## beta-gallia, Be dopant on a Ga site neighboring a Zr dopant on a Ga site, in its lowest form at each charge
hybrid DFT (HSE06) results
remark: the supercell may bias an open shell's anisotropy; not checked against measurements
change in formation energy at a hydrostatic volume change of -1.5% (charge +1, Fermi level at the valence band top): 28 meV
change in formation energy at a hydrostatic volume change of +1.5% (charge +1, Fermi level at the valence band top): -32 meV
change in formation energy at -2% biaxial strain in the (001) plane (charge +1, Fermi level at the valence band top): -3 meV
change in formation energy at +2% biaxial strain in the (001) plane (charge +1, Fermi level at the valence band top): 81 meV
change in formation energy at -1% strain under uniaxial stress along [100] (charge +1, Fermi level at the valence band top): -2 meV
change in formation energy at +1% strain under uniaxial stress along [100] (charge +1, Fermi level at the valence band top): 4 meV